Calculated properties

Task: estimate the ωB97M-V//r²SCAN+rVV10 result for the reaction HfCl4 → HfCl3* + Cl* (opening one of the surface's Si-O bonds) on (101) face of α-cristobalite (SiO2) bearing 4.9 OCH3 groups per square nanometer (1.63 nm² periodic slab model) (remark: r2SCAN+rVV10 missed its lab check on barriers; a higher saddle may lie on the way).
Answer: Ea from the adsorbed state 1.71 eV and energy of the transition state with respect to the separated reactants 0.49 eV